{"formula": "Ta3Fe8Ga", "sg": "P3m1, no. 156", "xc": "r²SCAN + SOC", "gallium orbital moment m_orb for S ∥ c [μB]": -0.002, "gallium orbital moment m_orb for S ∥ a [μB]": -0.005}
{"formula": "MnZrSnO6", "sg": "P4_2nm, no. 102", "xc": "r²SCAN + SOC", "manganese orbital moment m_orb for S ∥ c [μB]": -0.015, "manganese orbital moment m_orb for S ∥ a [μB]": -0.018}
{"formula": "FePdCu", "sg": "C2/m", "xc": "r²SCAN + SOC", "Fe orbital moment for magnetization along the b axis [μB]": 0.059, "Pd orbital moment for magnetization along the b axis [μB]": 0.025, "orbital contribution to the Fe magnetic moment with spins oriented along [1 0 0.47] [μB]": 0.062, "orbital contribution to the Pd magnetic moment with spins oriented along [1 0 0.47] [μB]": 0.024}
{"formula": "La2Co3", "sg": "Fdd2", "xc": "r²SCAN + SOC", "lanthanum orbital moment m_orb for S ∥ c [μB]": -0.014, "La orbital moment for magnetization along the b axis [μB]": -0.020}
{"formula": "Ga2CrS4", "sg": "P-1", "xc": "r²SCAN + SOC", "orbital contribution to the Cr magnetic moment with spins oriented along [0.57 1 −0.16] [μB]": -0.024, "orbital contribution to the Cr magnetic moment with spins oriented along [0.99 1 0.41] [μB]": -0.009}
{"formula": "FeCo5", "sg": "Cmmm, no. 65", "xc": "r²SCAN + SOC", "iron orbital moment m_orb for S ∥ a [μB]": 0.060, "iron orbital moment m_orb for S ∥ c [μB]": 0.058}
{"formula": "Ba2AlRuO6", "sg": "Fm-3m, no. 225", "xc": "r²SCAN + SOC", "ruthenium orbital moment m_orb for S ∥ c [μB]": -0.016, "ruthenium orbital moment m_orb for S ∥ a [μB]": -0.014}
{"formula": "ScZrFeIr", "sg": "F-43m", "xc": "r²SCAN + SOC", "iron orbital moment m_orb for S ∥ c [μB]": 0.011, "iron orbital moment m_orb for S ∥ a [μB]": 0.020, "iridium orbital moment m_orb for S ∥ a [μB]": 0.012}